compound; space group; functional; theoretical band gap [eV]
CdBaOS; P63mc; hybrid DFT (HSE06); 3.03